According to r2SCAN+rVV10, the reaction Si-H + CH3OH → Si-OCH3 + H2 of one molecule with one Si-H bond in a-Si:H with C_H = 10 at.% (simulation cell: H<sub>12</sub>Si<sub>108</sub>) (scissile Si–H bond of 1.5 Å, picked for low TS energy, attacked Si bound to H at 1.50 Å and Si at 2.35, 2.45, 2.49 Å, leaving H bound to 1 Si) (remark: a learned potential made the glass; some cells of the glass have a lower form; counted from a lower form of the glass) has a zero-point correction ΔE<sub>ZPE</sub> for the intact molecule adjacent to the bond before reaction (vs. isolated molecule and pristine glass) of 0.04 eV and a change in zero-point energy on reaction, from the free gas and the empty glass to the reacted glass and the free by-product of -0.17 eV.
At the r2SCAN+rVV10 level, the reaction P=O + H2 → P(H)-OH of one molecule with one P=O bond in borophosphosilicate glass with three B and two P to 14 Si (modelled as Si28B6P4O75) (at one 1.46 Å bond picked for a low transition state, with the attacked P bonded to O at 1.46, O at 1.55, O at 1.57 and O at 1.57 Å, and the double bond's O to 1 P) (remark: the glass is a bond-switching model) shows a zero-point correction ΔE<sub>ZPE</sub> for the intact molecule adjacent to the bond before reaction (vs. isolated molecule and pristine glass) of 0.14 eV and a ZPE correction to ΔE<sub>rxn</sub> (relative to the separated gas molecule and glass) of 0.28 eV.